Calculations on S (R-3) with derived from diffusion Monte Carlo on cohesion (with LDA's fixed nodes, against r²SCAN+rVV10) yield a downward DMC correction to the cohesive energy of 0.21 eV atom⁻¹.
Calculations on IO2 (C2) with derived from diffusion Monte Carlo on cohesion (with LDA's fixed nodes, against r²SCAN+rVV10) yield a downward DMC correction to the cohesive energy of 0.29 eV atom⁻¹.
With derived from diffusion Monte Carlo on cohesion (with LDA's fixed nodes, against r²SCAN+rVV10), we obtain for cubic Cs3Sb a downward DMC correction to the cohesive energy of 0.13 eV atom⁻¹.
Calculations on BrF5 (I4) with derived from diffusion Monte Carlo on cohesion (with LDA's fixed nodes, against r²SCAN+rVV10) yield a downward DMC correction to the cohesive energy of 0.29 eV atom⁻¹.
With derived from diffusion Monte Carlo on cohesion (with LDA's fixed nodes, against r²SCAN+rVV10), we obtain for SO2 (Aea2) a downward DMC correction to the cohesive energy of 0.23 eV atom⁻¹.
With derived from diffusion Monte Carlo on cohesion (with LDA's fixed nodes, against r²SCAN+rVV10), we obtain for SbTeBr (P3m1) a downward DMC correction to the cohesive energy of 0.20 eV atom⁻¹.
Calculations on RbIO3 (R3m) with derived from diffusion Monte Carlo on cohesion (with LDA's fixed nodes, against r²SCAN+rVV10) yield a downward DMC correction to the cohesive energy of 0.24 eV atom⁻¹.